DFT results

formula, space group, case, theory, remark, energy difference E − E(FM start) [meV per Fe atom]
FeZr₄N₂, "Cmcm, #63", nonmagnetic calculation, r²SCAN, doubtful: it includes the strain energy of another functional's geometry, 72.01
Fe₂YbGe₂, "I4/mmm, #139", nonmagnetic calculation, BLYP, doubtful: it includes the strain energy of another functional's geometry, 98.47
FeCs₂F₆, "P-3m1, #164", ferromagnetic (0001) sheets with alternating magnetization, LDA, doubtful: it includes the strain energy of another functional's geometry, -65.20
Ga₃InFe₂Se₈, "C2, #5", ferromagnetic (001) sheets with alternating magnetization, r²SCAN, doubtful: it includes the strain energy of another functional's geometry, 0.07
InFe₂Si, "P4/mmm, #123", nonmagnetic calculation, vdW-DF-cx, doubtful: it includes the strain energy of another functional's geometry, 20.22
Ta2WFe, P4/mmm, spins alternating (001) planes, r²SCAN, doubtful: it includes the strain energy of another functional's geometry, 26.12
Al₅Fe, "P-62m, #189", nonmagnetic calculation, WC, doubtful: it includes the strain energy of another functional's geometry, -0.01
InGaFe, "Pmmm, #47", ferromagnetic (001) sheets with alternating magnetization, r²SCAN, doubtful: it includes the strain energy of another functional's geometry, -50.45
Ga₂Fe₂O₅, "P-3m1, #164", nonmagnetic calculation, r2SCAN-L, doubtful: it includes the strain energy of another functional's geometry, 847.1
FeSr₂BaO₅, "Immm, #71", ferromagnetic (110) sheets with alternating magnetization, r²SCAN, doubtful, -55.87